We ran r2SCAN on KGa2(N3)N2 (space group Cmc21) and found that its net magnetization is 0.00 Bohr magnetons per atom.